How well do first-principles methods describe BaCd11 (I41/amd)?

### Density
| source | value | notes |
|---|---|---|
| DFT-r2SCAN | 8.09 g/cm³ | calculated |
| measured | 8.15 g/cm³ | BaCd11 type, X-ray density, X-ray diffraction |
| measured | 8.2 g/cm³ | BaCd11 type, directly measured |

### Lattice constant a
| source | value | notes |
|---|---|---|
| DFT-r2SCAN | 12.06 Å | calculated |
| measured | 12.02 Å | BaCd11 type, X-ray diffraction |
| measured | 12.04 Å | tetragonal |

### Lattice constant c
| source | value | notes |
|---|---|---|
| DFT-r2SCAN | 7.795 Å | calculated |
| measured | 7.74 Å | BaCd11 type, X-ray diffraction |